First-principles data

Formula  Space group  System  experiment  Method  Remark  Result
HfPt5  Cmmm  -  -  AM05  -  DOS near EF (about ±0.2 eV) 0.739 states/eV per atom
rhombohedral AISe  No. 166  -  -  TM  -  DOS near EF (about ±0.2 eV) 0.257 states/eV per atom; average Fermi velocity 3.629 10⁵ m/s
trigonal NiPTe  No. 156  -  -  DFT-LDA  -  DOS near EF (about ±0.2 eV) 0.399 states/eV per atom; average Fermi velocity 7.734 10⁵ m/s
tetragonal MnCo₂Pd  No. 99  -  -  AM05+SOC  -  DOS near EF (about ±0.2 eV) 0.793 states/eV per atom; largest atomic spin magnetic moment 3.378 μ_B; maximum absolute site-resolved orbital moment m_orb 0.083 μ_B
monoclinic WVGeSi₃  No. 8  -  -  HSE06 hybrid DFT  -  DOS near EF (about ±0.2 eV) 0.262 states/eV per atom
tetragonal MgTi₂Zn  No. 99  -  -  vdW-DF2  -  DOS near EF (about ±0.2 eV) 1.089 states/eV per atom; average Fermi velocity 2.280 10⁵ m/s
rhombohedral Hf₂CdC  No. 160  -  -  r2SCAN meta-GGA  -  DOS near EF (about ±0.2 eV) 0.505 states/eV per atom; average Fermi velocity 4.038 10⁵ m/s
hexagonal zinc telluride  No. 194  -  -  mTASK  -  DOS near EF (about ±0.2 eV) 0.214 states/eV per atom; average Fermi velocity 5.060 10⁵ m/s
monoclinic ZrTa₂MoSi₂  No. 8  -  -  WC  -  DOS near EF (about ±0.2 eV) 0.616 states/eV per atom
V3In  Pm-3n  -  -  DFT-LDA  -  DOS near EF (about ±0.2 eV) 1.905 states/eV per atom; largest atomic spin magnetic moment 0.000 μ_B
Rh2CuAl  P4/mmm  -  -  r2SCAN+rVV10  -  DOS near EF (about ±0.2 eV) 0.944 states/eV per atom; average Fermi velocity 2.896 10⁵ m/s; ħω_p (directional average) 4.910 eV; ħω_p,ab 4.694 eV; c-axis unscreened plasma energy 5.314 eV; bulk resistivity × MFP, directional mean 8.013 10⁻¹⁶ Ω m²
tetragonal Hf₂MoPd  No. 123  -  -  revTPSS  -  DOS near EF (about ±0.2 eV) 0.660 states/eV per atom; average Fermi velocity 4.149 10⁵ m/s
TaCu5  P-62m  -  -  DFT-LDA  -  DOS near EF (about ±0.2 eV) 0.429 states/eV per atom
hexagonal TaRuCo  No. 194  -3% uniaxial strain along [0001]  -  r2SCAN meta-GGA  -  DOS near EF (about ±0.2 eV) 0.588 states/eV per atom; strain energy Es 16.18 meV atom⁻¹; uniaxial stress (+ tensile, − compressive) -13.09 GPa
trigonal VZrS₃Te  No. 156  -  -  BLYP+SOC  -  DOS near EF (about ±0.2 eV) 0.495 states/eV per atom; largest atomic spin magnetic moment 1.246 μ_B; maximum absolute site-resolved orbital moment m_orb 0.016 μ_B
CdI2-type titanium(IV) telluride  -  +3% shear strain between [1-100] and [0001]  -  rVV10  -  DOS near EF (about ±0.2 eV) 0.521 states/eV per atom; average Fermi velocity 3.698 10⁵ m/s; strain energy Es 1.149 meV atom⁻¹; shearing stress 0.425 GPa
rhombohedral GaAsTe₂  No. 166  -  -  MS0  -  DOS near EF (about ±0.2 eV) 0.181 states/eV per atom; average Fermi velocity 5.504 10⁵ m/s
TaMoW6  Cmmm  -  -  r2SCAN-L  -  DOS near EF (about ±0.2 eV) 0.413 states/eV per atom
cubic elemental sodium  No. 229  -2.25% biaxial strain in the (111) plane  unstrained Na (Im-3m): plasma energy = 5.91 eV (from optical plasma edge, core polarisation neglected); unstrained Na (bcc, Im-3m): plasma energy = 5.71 eV (optical)  rVV10  -  DOS near EF (about ±0.2 eV) 0.436 states/eV per atom; average Fermi velocity 10.96 10⁵ m/s; ħω_p (directional average) 6.262 eV; ħω_p,ab 6.265 eV; c-axis unscreened plasma energy 6.257 eV; bulk resistivity × MFP, directional mean 13.28 10⁻¹⁶ Ω m²
cubic Mn₃AuN  No. 221  -  -  r2SCAN+SOC  not the ground state  DOS near EF (about ±0.2 eV) 0.251 states/eV per atom; largest atomic spin magnetic moment 3.683 μ_B; maximum absolute site-resolved orbital moment m_orb 0.059 μ_B
HfTaW2Si2  Fmm2  -  -  HSE12s  -  DOS near EF (about ±0.2 eV) 0.574 states/eV per atom
monoclinic Na₂Te₅  No. 12  -  -  DFT (PBEsol)  -  DOS near EF (about ±0.2 eV) 0.147 states/eV per atom
ZrAuCuIn  F-43m  -  -  rSCAN  -  DOS near EF (about ±0.2 eV) 0.347 states/eV per atom; average Fermi velocity 6.731 10⁵ m/s
monoclinic AlIn₂Te₂S₂  No. 8  -  -  HSE06 hybrid DFT  -  DOS near EF (about ±0.2 eV) 0.236 states/eV per atom